formula, symmetry, case, functional, result
In3GaAs3Bi, Cm, -, r2SCAN+D3(BJ), enthalpy of formation -0.24 eV per atom
AlNi, C2/m, "+3% biaxial strain in the (001) plane, other dimensions held", MACE-MPA-0 (machine-learned potential), strain energy 22.43 meV per atom; avg. in-plane stress (+ = tension) 8.547 GPa